orthorhombic InAl2N3 (Imm2, orthorhombic), under biaxial strain of -0.5% in the (010) plane / r²SCAN / longest In bond length in the first coordination shell: 2.168 Å / εzz (z normal to the (010) plane): 0.282 %
In3AlP3Sb (Pmm2), +2% biaxial strain in the (100) plane / HSE06 / longest In bond length in the first coordination shell: 2.811 Å / εzz (z normal to the (100) plane): -1.198 %
ScInAl2N4 (P2/m), +2% biaxial strain in the (001) plane / r²SCAN / longest In bond length in the first coordination shell: 2.287 Å / εzz (z normal to the (001) plane): -0.692 %
monoclinic YScIn2N4 (C2/m, monoclinic), under biaxial strain of +2.4% in the (001) plane / r²SCAN / longest In bond length in the first coordination shell: 2.464 Å / εzz (z normal to the (001) plane): -1.893 %
InVO4-V, under biaxial strain of +1.5% in the (001) plane / r²SCAN / longest In bond length in the first coordination shell: 2.347 Å / εzz (z normal to the (001) plane): -1.245 %
monoclinic ordered In0.75Ga0.25As0.25P0.25Sb0.5 (Cm, monoclinic), under biaxial strain of -0.5% in the (001) plane / r²SCAN / longest In bond length in the first coordination shell: 2.834 Å / εzz (z normal to the (001) plane): 0.417 %
orthorhombic La3In2 (Immm, orthorhombic) / r²SCAN / longest In bond length in the first coordination shell: 3.481 Å
WInO4 (Cmmm), +2% biaxial strain in the (001) plane / r²SCAN / longest In bond length in the first coordination shell: 2.196 Å / εzz (z normal to the (001) plane): -1.839 %